## moissanite-6H (carborundum)
PBE results
remark: doubtful: it includes the strain energy of another functional's geometry
energy relative to the P3m1 structure: -0.28 meV/atom